Simulation summary

- amorphous SiO2 with 4.1 OH per nm², Hf(NO3)4 adsorbed on a full inhibitor layer of bis(dimethylamino)dimethylsilane (bound by SiMe2(NMe2)2 + H* → SiC4H12N* + C2H7N; 2.1 per nm²), 1.45 nm² cell: rev-vdW-DF2//r2SCAN+rVV10 (remark: not checked against measurements; one patch of a glass that a learned potential made; the slab has a lower form) adsorption energy of the intact molecule, negative when bound -0.45 eV